- Ba<sub>3</sub>Re<sub>2</sub>Os<sub>4</sub>P<sub>6</sub> in I4/mmm: DFT (r2SCAN) energy of formation -0.7 eV per atom
- MgO: MgO with 1 C, 1 O and 3 H added, and 1 Mg removed, in charge state +1, structure ccb81b: PBEsol energy from the start -0.02 eV
- cubic caesium lead chloride: r²SCAN+rVV10 density 4.16 g/cm³, energy above competing phases 27 meV/atom, cohesive energy 3.37 eV/atom [measured: density 4.168 g/cm³ (cubic perovskite, 323 K, X-ray)]
- ordered AgTe<sub>0.5</sub>S<sub>1.5</sub> in Cc: DFT (r2SCAN) net moment 0.0 μB per atom
- Li<sub>2</sub>BeCl<sub>4</sub> in Fd-3m: DFT (r2SCAN) net moment 0.0 μB per atom
- 20 nm of Si with 4×10²⁰ cm⁻³ P on 4×10¹⁸ cm⁻³ B, after 0.001 s at 1250 °C: r²SCAN solubility by mass action in a pair-diffusion simulation active dopant at the surface 30.5 10¹⁹ cm⁻³
- Sr<sub>2</sub>MgNi<sub>2</sub>(001) surface in P4/mbm: DFT (r2SCAN) work function 2.3 eV
- Ca<sub>2</sub>YPtGe<sub>2</sub> in Pnma: a learned potential, on a structure that the potential relaxed and DFT didn't volume by a learned potential, on a structure that it relaxed and DFT didn't 24.36 Å³ per atom, formation energy by a learned potential, on a structure that it relaxed and DFT didn't -0.834 eV per atom, energy above rivals by a learned potential, on a structure that it relaxed and DFT didn't 93 meV per atom
- Pr<sub>2</sub>ScPt<sub>2</sub> in Immm: DFT (r2SCAN) (remark: 4f moments left out) net moment 0.0 μB per atom
- GdBi<sub>2</sub>AuO<sub>6</sub> in P2/m: DFT (r2SCAN) density 9.57 g/cm³, energy above competing phases -14 meV/atom, cohesive energy 4.58 eV/atom
- rock-salt lead monotelluride(311) surface in Fm-3m: DFT (r2SCAN) surface energy 0.3 J/m²
- β-DyAl<sub>3</sub>: DFT (r2SCAN) density 5.31 g/cm³, energy above competing phases 11 meV/atom, states at Fermi level 0.28 per eV per atom [measured: DyAl3 (phase not stated): density 5.267 g/cm³ (X-ray density)]
- BaThO<sub>3</sub> (barium thorium oxide) in Pnma, (001) surface: r²SCAN+rVV10 surface energy 1.0 J/m²
- NaAcS<sub>2</sub> in I4<sub>1</sub>/amd: DFT-PBEsol energy of formation -1.8 eV per atom
- HfO2: polar orthorhombic HfO2 with 1 O, 1 Zr and 1 H added, and 1 Hf removed, in charge state −2, structure c8bafc: PBEsol energy from the start 0.28 eV
- CdTe:Ag ([Ag] = 10^19.5 cm⁻³, growth temperature 900 °C, anion share 1): HSE (33% exact exchange) defect energies in mass action log10 of the holes per cm³ 18.89, log10 of the compensating charge per cm³ 18.62